B3LYP-D4/C-PCM with no outer waters predicts that aqueous [RuOF4(HF)] (distorted octahedral, triplet) has a length of the F–H bond to the most positive H atom of 0.945 angstrom, a zero-point energy of 60.9 kJ/mol and a CN(Ru) of 6.